Simulation summary

0°-aligned PtSe2-on-HfS2 heterobilayer with AbC-BcA stacking order, sites labeled bottom to top, uppercase for anions and lowercase for cations, strained to the same lattice parameter | optB86b-vdW (remark: not checked against measurements; sensitive to the choice of valence shells) | energy relative to AbC AbC stacking 17.05 meV per unit cell | interlayer spacing between the facing atomic planes 3.083 Å
parallel bilayer of SnSe2 on ZrSe2 with its upper layer shifted 7/12 of the cell's long diagonal from AbC CaB stacking, sites lettered from the bottom, anions in capitals, strained to a common lattice, AbC AbC is at 1/3 | r2SCAN+rVV10 (remark: not checked against measurements) | energy relative to AbC AbC stacking 22.00 meV per unit cell | interlayer spacing between the facing atomic planes 3.237 Å | electrostatic potential step (vacuum above minus below) -34.2 mV
parallel bilayer of SnS2 midway between AbC AbC and AbC BcA stacking, atomic planes listed from the bottom, A/B/C for anions and a/b/c for cations | optB86b-vdW (remark: not checked against measurements; sensitive to the choice of valence shells) | energy relative to AbC AbC stacking 24.40 meV per unit cell | interlayer spacing between the facing atomic planes 3.116 Å
a parallel bilayer of HfSe2 on ZrSe2 with its upper layer shifted 1/6 of the cell's long diagonal from AbC CaB stacking, sites lettered from the bottom, anions in capitals, strained to a common lattice, AbC AbC is at 1/3 | r2SCAN+rVV10 (remark: not checked against measurements) | energy relative to AbC AbC stacking 53.95 meV per unit cell | interlayer spacing between the facing atomic planes 3.463 Å | electrostatic potential step (vacuum above minus below) 36.3 mV